With TASK, we obtain for O vacancy near the amorphous La$_{2}$O$_{3}$/amorphous HfO$_{2}$ interface (0.4 Å from interface 2 in a-HfO$_{2}$, coordinated by 3 Hf and 1 La) (remark: one site in one model; shallow levels aren't counted; a lower structure may be missing) a lowest-formation-energy charge state with the Fermi level at the valence band edge of amorphous La$_{2}$O$_{3}$ of 2 e and a thermodynamically stable charge state for E$_{F}$ at the a-La$_{2}$O$_{3}$ CBM of -2 e.
Calculations on O vacancy near the amorphous La$_{2}$O$_{3}$/amorphous SiO$_{2}$ interface (3.3 Å deep in the a-SiO$_{2}$ layer measured from interface 2, bonded to 2 Si) with HSE06 (remark: one site in one model; shallow levels aren't counted; a nearby site is lower; a lower state of another sort isn't counted) yield a lowest-formation-energy charge state with the Fermi level at the valence band edge of amorphous La$_{2}$O$_{3}$ of 2 e and a thermodynamically stable charge state for E$_{F}$ at the a-La$_{2}$O$_{3}$ CBM of 0.00 e.